DFT results

At the r²SCAN level, migration of the B interstitial in CoSi2 (No. 225) (at rest: B in a Co site, Co expelled, highest 3D-diffusion saddle, B neighbours 2 Co, 3 Si, host Si off lattice sites) shows an energy ħω of the lower of the two B modes transverse to the diffusion path (frozen lattice) of 56 meV and an energy ħω of the higher of the two B modes transverse to the diffusion path (frozen lattice) of 113 meV.